Computed values

| crystal | symmetry | system | functional | remark | formation energy E_f [eV] |
|---|---|---|---|---|---|
| ZrMoTe8 | P422 | neutral V(Mo), 40-atom supercell, elemental reference states | PET-OMat-S (machine-learned potential) | - | 1.60 |
| Ge2Si | P3m1 | neutral Si vacancy (site 1 of 2), 24-atom cell, Ge-rich | r2SCAN | doubtful: it includes the strain energy of another functional's geometry | 2.82 |
| HgZn7S6Se2 | Cm | neutral V(Zn) (site 5 of 7), 32-atom supercell, elemental reference states | PET-OMAD-S (machine-learned potential) | - | 3.33 |
| Mg4HfTiO8 | C2/m | neutral H interstitial, 28-atom cell, from the pure elements | r2SCAN | doubtful | 1.17 |